Simulation summary

ζ-Nb2O5 by rev-vdW-DF2 (remark: not checked against measurements; has imaginary modes) => Gf at 200 °C vs. solid Nb and O2 gas at 1 bar (harmonic) -2.468 eV/atom, Gf at 300 °C vs. solid Nb and O2 gas at 1 bar (harmonic) -2.403 eV/atom, Gf at 400 °C vs. solid Nb and O2 gas at 1 bar (harmonic) -2.338 eV/atom
tetragonal Ru2Al3 (I4/mmm) by rev-vdW-DF2 (remark: not checked against measurements) => Gibbs energy of formation, harmonic approximation, 200 °C -0.648 eV/atom, Gibbs energy of formation, harmonic approximation, 300 °C -0.643 eV/atom, Gibbs energy of formation, harmonic approximation, 400 °C -0.638 eV/atom
W2B (I4/mcm) by r2SCAN+rVV10//rev-vdW-DF2 (remark: not checked against measurements) => Gibbs energy of formation, harmonic approximation, 200 °C -0.295 eV/atom, Gibbs energy of formation, harmonic approximation, 300 °C -0.297 eV/atom, Gibbs energy of formation, harmonic approximation, 400 °C -0.300 eV/atom
monoclinic NbF5 (C2/m) by r2SCAN+rVV10//rev-vdW-DF2 (remark: not checked against measurements; has imaginary modes) => Gf at 200 °C vs. solid Nb and F2 gas at 1 bar (harmonic) -3.035 eV/atom, Gf at 300 °C vs. solid Nb and F2 gas at 1 bar (harmonic) -2.972 eV/atom, Gf at 400 °C vs. solid Nb and F2 gas at 1 bar (harmonic) -2.910 eV/atom